Calculated properties

r²SCAN predicts that Cl trapped at a vacancy of Nb in Nb2N [P-31m] (Cl next to 5 Nb and 4 N) has a Cl vibrational energy ħω (lowest of three modes, frozen host lattice) of 19 meV, a Cl vibrational energy ħω (middle of three modes, frozen host lattice) of 31 meV and a ħω_max of the three Cl modes (fixed host) of 39 meV.